{"formula": "C15H16N2O6", "sg": "#4", "xc": "hybrid DFT (HSE06)", "calculated band gap [eV]": 4.65}
{"formula": "Na3Cu(NO3)(P2O7)·3H2O", "sg": "#11", "xc": "hybrid DFT (HSE06)", "calculated band gap [eV]": 4.51}
{"formula": "Cs3AcSb2O6", "sg": "#164", "xc": "hybrid DFT (HSE06)", "calculated band gap [eV]": 4.02}
{"formula": "BaRhSn", "sg": "#198", "xc": "DFT (r2SCAN)", "calculated band gap [eV]": 0.00}
{"formula": "SrNbTeO6", "sg": "#163", "xc": "DFT (r2SCAN)", "calculated band gap [eV]": 0.00}
{"formula": "InHS", "sg": "C2/m", "xc": "hybrid DFT (HSE06)", "calculated band gap [eV]": 2.55}
{"formula": "MgGa2TeSe6", "sg": "#15", "xc": "r2SCAN+rVV10", "calculated band gap [eV]": 1.02}
{"formula": "W2NCl9", "sg": "#14", "xc": "r2SCAN+rVV10", "calculated band gap [eV]": 1.84}
{"formula": "BaLaAgS3", "sg": "#12", "xc": "hybrid DFT (HSE06)", "calculated band gap [eV]": 2.03}
{"formula": "Ta2O5", "sg": "#63", "xc": "hybrid DFT (HSE06)", "calculated band gap [eV]": 4.67, "experiment": "Ta2O5 (phase not stated): band gap = 4.0 eV"}
{"formula": "Cs2PuBr4F2", "sg": "#12", "xc": "hybrid DFT (HSE06)", "calculated band gap [eV]": 2.34}
{"formula": "C10H8F3NO", "sg": "#2", "xc": "hybrid DFT (HSE06)", "calculated band gap [eV]": 4.03}
{"formula": "Ba3PoSe2", "sg": "#164", "xc": "hybrid DFT (HSE06)", "calculated band gap [eV]": 2.08}
{"formula": "CuInSb2Se5", "sg": "Cmc21", "xc": "hybrid DFT (HSE06)", "calculated band gap [eV]": 1.00}
{"formula": "Gd4FeO4Se4", "sg": "#12", "xc": "DFT (r2SCAN)", "calculated band gap [eV]": 0.00}
{"formula": "KTlCl4", "sg": "#88", "xc": "hybrid DFT (HSE06)", "calculated band gap [eV]": 3.65}
{"formula": "Ba(H2PO4)2", "sg": "#56", "xc": "hybrid DFT (HSE06)", "calculated band gap [eV]": 7.57}
{"formula": "Mg2Ag5Au", "sg": "#55", "xc": "DFT (r2SCAN)", "calculated band gap [eV]": 0.00}
{"formula": "FeVO4·H2O", "sg": "#2", "xc": "hybrid DFT (HSE06)", "calculated band gap [eV]": 3.67}
{"formula": "La4Te2S3", "sg": "#64", "xc": "hybrid DFT (HSE06)", "calculated band gap [eV]": 0.00}
{"formula": "Mn2(CO3)3", "sg": "#2", "xc": "hybrid DFT (HSE06)", "calculated band gap [eV]": 2.47}
{"formula": "Cs2Pb3F8", "sg": "#12", "xc": "hybrid DFT (HSE06)", "calculated band gap [eV]": 4.47}
{"formula": "KCoPO4·H2O", "sg": "#7", "xc": "hybrid DFT (HSE06)", "calculated band gap [eV]": 4.85}
{"formula": "Cs3HgMn2Cl9", "sg": "#166", "xc": "r2SCAN+U+rVV10", "calculated band gap [eV]": 2.95}